## YHg (Pm-3m)
r2SCAN results
number of electrons in occupied 4d states per Y atom: 2.3
normalized first moment of the occupied Y 4d projected density of states about EF: -2.07 eV
number of electrons in occupied 5d states per Hg atom: 9.8
normalized first moment of the occupied Hg 5d projected density of states about EF: -7.77 eV

## HoPtGe₂ (Immm, no. 71)
r2SCAN results
number of electrons in occupied 5d states per Ho atom: 2.2
normalized first moment of the occupied Ho 5d projected density of states about EF: -3.17 eV
number of electrons in occupied 5d states per Pt atom: 8.9
normalized first moment of the occupied Pt 5d projected density of states about EF: -4.50 eV
number of electrons in occupied 4s states per Ge atom: 1.4
normalized first moment of the occupied Ge 4s projected density of states about EF: -9.32 eV

## KTaV₂O₈ (Pnma, no. 62)
r2SCAN results
number of electrons in occupied 2p states per O atom: 4.8
centre of gravity of the occupied O 2p states with respect to the top of the valence band: -1.98 eV

## GaPaI6 (C2/m)
r²SCAN+rVV10 results
number of electrons in occupied 4s states per Ga atom: 1.9
centre of gravity of the occupied Ga 4s states with respect to the top of the valence band: -3.50 eV
number of electrons in occupied 4p states per Ga atom: 1.2
number of electrons in occupied 6d states per Pa atom: 2.8
number of electrons in occupied 5f states per Pa atom: 1.7
centre of gravity of the occupied Pa 5f states with respect to the top of the valence band: -1.49 eV

## MnNb₄C₂S₄ (P2/m, no. 10)
r2SCAN results
number of electrons in occupied 3d states per Mn atom: 5.3
normalized first moment of the occupied Mn 3d projected density of states about EF: -3.81 eV
number of electrons in occupied 4d states per Nb atom: 4.0
number of electrons in occupied 2p states per C atom: 3.2
normalized first moment of the occupied C 2p projected density of states about EF: -4.68 eV
number of electrons in occupied 3p states per S atom: 4.6

## Mg₅Rh₂Pt (Pbam, no. 55)
r2SCAN results
number of electrons in occupied 4d states per Rh atom: 9.0
normalized first moment of the occupied Rh 4d projected density of states about EF: -2.10 eV
number of electrons in occupied 5d states per Pt atom: 9.5
normalized first moment of the occupied Pt 5d projected density of states about EF: -3.64 eV

## C₇H₇MgNO₆ (C2/c, no. 15)
r²SCAN+rVV10 results
number of electrons in occupied 2p states per N atom: 3.7
centre of gravity of the occupied N 2p states with respect to the top of the valence band: -3.55 eV
number of electrons in occupied 1s states per H atom: 0.5
centre of gravity of the occupied H 1s states with respect to the top of the valence band: -5.86 eV
number of electrons in occupied 2p states per C atom: 2.5
centre of gravity of the occupied C 2p states with respect to the top of the valence band: -4.69 eV

## MnPa₂SeS₄ (C2/m, no. 12)
r2SCAN results
number of electrons in occupied 3d states per Mn atom: 5.3
normalized first moment of the occupied Mn 3d projected density of states about EF: -3.81 eV
number of electrons in occupied 6d states per Pa atom: 2.6
number of electrons in occupied 5f states per Pa atom: 1.7
normalized first moment of the occupied Pa 5f projected density of states about EF: -1.80 eV
number of electrons in occupied 4p states per Se atom: 4.2

## Cs₂Rb₅O₂Br₃ (I4/mmm, no. 139)
r²SCAN+rVV10 results
number of electrons in occupied 4p states per Br atom: 5.8
centre of gravity of the occupied Br 4p states with respect to the top of the valence band: -3.99 eV

## YZrRh (Pmmn, no. 59)
r2SCAN results
number of electrons in occupied 4d states per Y atom: 1.9
normalized first moment of the occupied Y 4d projected density of states about EF: -1.75 eV
number of electrons in occupied 4d states per Zr atom: 3.1
normalized first moment of the occupied Zr 4d projected density of states about EF: -1.83 eV
number of electrons in occupied 4d states per Rh atom: 8.4
normalized first moment of the occupied Rh 4d projected density of states about EF: -2.60 eV

## Na3CrNp2N6 (C2/m)
r2SCAN results
number of electrons in occupied 2p states per N atom: 3.9
centre of gravity of the occupied N 2p states with respect to the top of the valence band: -2.62 eV

## Sc₄SnN₂S (P6̄m2, no. 187)
r2SCAN results
number of electrons in occupied 3d states per Sc atom: 1.7
normalized first moment of the occupied Sc 3d projected density of states about EF: -2.99 eV
number of electrons in occupied 5s states per Sn atom: 1.5
normalized first moment of the occupied Sn 5s projected density of states about EF: -7.48 eV
number of electrons in occupied 5p states per Sn atom: 2.9
normalized first moment of the occupied Sn 5p projected density of states about EF: -2.85 eV

## Ce₂Pt₉Al₁₆ (Immm, no. 71)
r2SCAN results
number of electrons in occupied 5d states per Ce atom: 2.2
normalized first moment of the occupied Ce 5d projected density of states about EF: -2.66 eV
number of electrons in occupied 4f states per Ce atom: 1.1
normalized first moment of the occupied Ce 4f projected density of states about EF: -0.40 eV
number of electrons in occupied 5d states per Pt atom: 9.0
normalized first moment of the occupied Pt 5d projected density of states about EF: -4.44 eV

## SrCa₂CdF₈ (Pmmm, no. 47)
r2SCAN results
number of electrons in occupied 4d states per Cd atom: 10
centre of gravity of the occupied Cd 4d states with respect to the top of the valence band: -4.51 eV
number of electrons in occupied 2p states per F atom: 5.8
centre of gravity of the occupied F 2p states with respect to the top of the valence band: -1.32 eV

## LaPd₂Ga (Pnma, no. 62)
r2SCAN results
number of electrons in occupied 4s states per Ga atom: 1.2
normalized first moment of the occupied Ga 4s projected density of states about EF: -6.71 eV
number of electrons in occupied 4p states per Ga atom: 2.2
normalized first moment of the occupied Ga 4p projected density of states about EF: -2.64 eV

## Y₂Co(SO₄)₂(TeO₃)₂ (P1̄, no. 2)
r²SCAN+U results
number of electrons in occupied 4d states per Y atom: 1.1
centre of gravity of the occupied Y 4d states with respect to the top of the valence band: -4.15 eV
number of electrons in occupied 3d states per Co atom: 7.2
centre of gravity of the occupied Co 3d states with respect to the top of the valence band: -2.29 eV
number of electrons in occupied 5s states per Te atom: 1.3
centre of gravity of the occupied Te 5s states with respect to the top of the valence band: -8.46 eV